Calculated properties

surface of dried amorphous SiO₂, with exposed Si atoms under strain and 1.4 free OH per square nanometre, surface Si atom (bonded to 3 O, and to Br of the adsorbate; 1.1 Å below the adsorbate-free surface's top heavy atom) beside reacted HfBr4 (split into Br3Hf (on O and Si) and Br (on Si)), at a coverage of 0.69/nm² by r2SCAN+rVV10 (remark: one small patch, and a learned potential made the glass; the surface is metastable, as it has a lower form; other products may be lower) → shortest bond length Si-O 1.60 Å, longest bond length Si-O 1.63 Å, bond length Si-Br (to the adsorbate) 2.20 Å